{"formula": "am-InGaZnO₄", "case": "O atom (bonded to 1 Ga and 3 Zn; 2.54 Å from the defect) at an O vacancy (charge +2; the missing O was bonded to 2 In and 1 Zn; nearest metals Zn at 2.0 Å, In at 2.1 Å, In at 2.3 Å, Zn at 2.7 Å and Zn at 3.1 Å)", "xc": "LAK on r²SCAN geometries", "remark": "such values missed their lab check; a learned potential made the glass", "nuclear quadrupole coupling constant C_Q of ¹⁷O [MHz]": -1.87}